{"compound": "the second transition state in the aqueous cleavage of the Ga-N bond of GaF2(H2O)-NHGa(OH)2(H2O) (a cluster model of GaN) by HF", "system": "3 further explicit waters, etchant at 1 mol/L, a path on which the metal first binds the new group; at this point: Ga-N breaks and H transfer", "method": "ωB97M-V/SMD//B3LYP-D4", "Ga-N Wiberg bond order (bond to the leaving group)": 0.13, "intrinsic atomic orbital charge on the central Ga [e]": 1.42, "intrinsic atomic orbital charge on the leaving N [e]": -0.99}